Task: estimate the r²SCAN+rVV10 result for the reaction Mo(NtBu)2(NMe2)2 → Mo(NtBu)2(NMe2)* + NMe2* (Mo(NtBu)2(NMe2)2 = bis(tert-butylimido)bis(dimethylamido)molybdenum) at a full inhibitor layer of ethanol (bound by EtOH → C2H5O* + ½ H2; 6.7 per nm²) on bare tungsten(110) (1.48 nm² supercell) (remark: an unconfirmed saddle; the inhibitors move aside, over an unknown barrier).
Answer: d_TS(Mo–N), reacting atoms 2.81 angstrom and d_TS(N–W), reacting atoms 2.37 angstrom